Computed values

With DFT (r2SCAN), we obtain for a Cl_Si substitutional defect at the Σ5 (310)[001] symmetric tilt GB in CoSi₂ (fluorite) (one solute per 0.89 nm² of boundary area) (remark: not checked against measurements) a ΔE_seg for the lowest-energy segregation site, bulk CoSi₂ substitutional reference (negative = attractive) of -2.27 eV. Calculations on As replacing Si at the coincidence-lattice interface between Si-terminated CoSi₂(111) and Ta-terminated TaN(0001) in the WC structure (substitutional on Si (2.4 Å from the interface plane, one solute per 0.86 nm²), 7:12 commensurate cells, misorientation 10.9°, TaN strains -2.2% and -2.2%) with DFT (r2SCAN) (remark: not checked against measurements; an idealized interface, with no sites tried inside the TaN) yield a segregation energy E_seg (zero: solute substituting in bulk CoSi₂, negative: bound) of 0.07 eV.